Calculated properties

Crystal, System, Functional, Remark, Average defect-induced change in the initial-state O 1s binding energy of the same atoms [eV]
amorphous In-Ga oxide (In:Ga = 1:5), "11 O atoms (those within 4 Å of the defect) at an O vacancy holding one H (charge -1; as H on metal; the missing O was bonded to 3 Ga; nearest metals Ga at 1.8 Å, Ga at 1.9 Å, Ga at 2.2 Å, Ga at 3.3 Å and Ga at 3.9 Å)", DFT-r2SCAN, "not checked against measurements; a learned potential made the glass; metals trap two of the electrons, and in HSE06 such forms are almost never as stable as charge +1; without the cell's charged background, about 0.2 eV higher per unit of positive charge", 0.08
amorphous InGaZnO4 with a low mass density of 5.53 g cm⁻³, "11 O atoms (those within 4 Å of the defect) at interstitial H (charge -1; as H on metal; nearest metals In at 1.7 Å, Ga at 2.9 Å, In at 2.9 Å, Ga at 3.4 Å and Ga at 3.5 Å)", DFT-r2SCAN, "not checked against measurements; a learned potential made the glass; usually not the lowest form at this charge; includes a lasting rearrangement of the glass; without the cell's charged background, about 0.2 eV higher per unit of positive charge", -0.05
amorphous indium gallium zinc oxide with an atomic ratio of In:Ga:Zn = 2:1:2, "13 non-hydroxyl O atoms (those within 4 Å of the defect) at interstitial H (charge +1; as a hydroxyl; nearest metals Zn at 2.4 Å, In at 2.5 Å, Ga at 2.5 Å, Ga at 2.5 Å and Zn at 2.6 Å)", DFT-r2SCAN, "not checked against measurements; a learned potential made the glass; without the cell's charged background, about 0.2 eV higher per unit of positive charge", 0.05
amorphous indium gallium oxide with an atomic In:Ga ratio of 1:1, "12 O atoms (those within 4 Å of the defect) at an O vacancy (charge +2; the missing O was bonded to 1 In and 2 Ga; nearest metals Ga at 1.8 Å, In at 2.3 Å, Ga at 2.7 Å, Ga at 2.8 Å and In at 3.2 Å)", DFT-r2SCAN, "not checked against measurements; a learned potential made the glass; includes a lasting rearrangement of the glass; without the cell's charged background, about 0.2 eV higher per unit of positive charge", -0.02
amorphous indium gallium zinc oxide with an atomic ratio of In:Ga:Zn = 10:1:1, "13 O atoms (those within 4 Å of the defect) at an O vacancy (charge +2; the missing O was bonded to 2 In and 1 Zn; nearest metals In at 2.1 Å, Zn at 2.2 Å, In at 2.6 Å, In at 3.3 Å and In at 3.4 Å)", DFT-r2SCAN, "not checked against measurements; a learned potential made the glass; without the cell's charged background, about 0.2 eV higher per unit of positive charge", 0.14
amorphous indium gallium zinc oxide with an atomic ratio of In:Ga:Zn = 2:1:1, "13 O atoms (those within 4 Å of the defect) at an O vacancy (charge 0; the missing O was bonded to 2 In and 1 Ga; nearest metals In at 1.6 Å, In at 1.8 Å, In at 2.7 Å, Ga at 2.8 Å and Ga at 3.4 Å)", DFT-r2SCAN, not checked against measurements; a learned potential made the glass, 0.04
amorphous indium gallium zinc oxide with an atomic ratio of In:Ga:Zn = 1:1:2, "11 O atoms (those within 4 Å of the defect) at an O vacancy holding one H (charge -1; as H on metal; the missing O was bonded to 3 In and 1 Zn; nearest metals Zn at 1.9 Å, In at 2.2 Å, In at 2.6 Å, In at 3.1 Å and Zn at 3.7 Å)", DFT-r2SCAN, "not checked against measurements; a learned potential made the glass; metals trap two of the electrons, and in HSE06 such forms are almost never as stable as charge +1; includes a lasting rearrangement of the glass; without the cell's charged background, about 0.2 eV higher per unit of positive charge", -0.14
non-crystalline Ga2O3, "14 O atoms (those within 4 Å of the defect) at an O vacancy (charge +2; the missing O was bonded to 3 Ga; nearest metals Ga at 2.6 Å, Ga at 2.8 Å, Ga at 2.8 Å, Ga at 3.0 Å and Ga at 3.2 Å)", DFT-r2SCAN, "not checked against measurements; a learned potential made the glass; without the cell's charged background, about 0.2 eV higher per unit of positive charge", 0.15